Calculated properties

formula	space group	case	functional	remark	result
Bi5SbS3Te6	Cm	-	r²SCAN+D3(BJ)	-	energy of formation -0.28 eV/atom
Ge2Bi2Se5	P-3m1	-	GW (G₀W₀@r²SCAN)	-	computed smallest direct gap 0.613 eV
Hg4SeTe3	P-4m2	antimony-for-selenium substitution (SbSe), 1 in 4	HSE06	doubtful: the k-mesh, or the interpolation on it, may be too coarse	net spin moment of the cell 3 μB; largest spin moment on one atom 0.264 μB
CoNi3GeSi3	R3	tin-for-germanium substitution (SnGe), 1 in 4	r²SCAN+rVV10	-	substitution energy 0.99 eV
Y6Li2Cu10Sn3Ge9	P2	far pair	AM05	-	density of states within about 0.4 eV of the Fermi level 0.325 states/eV per atom
CoNi3	R-3m	(11-20) surface plane, 3.7 Å film	EAM (force field)	-	surface energy 2.15 J/m2
PtAu2	I4/mmm	neutral platinum monovacancy (VPt), 27-atom cell, Au-rich	HSE06	doubtful: it includes the strain energy of another functional's geometry	defect formation energy 0.87 eV
RhNbO4	P2/c	(001) surface plane, 10.2 Å film	vdW-DF-cx	-	ionization energy 5.74 eV